First-principles data

Formula  Space group  System  Theory  Density of states within about 0.2 eV of the Fermi energy [states/eV per atom]  DOS spin polarization near EF [%]  Maximum local spin moment [μB]
FeCoPtNi  R3m  (11-20) surface, 6.5 Å film  DFT-r2SCAN  0.759  -62.40  3.260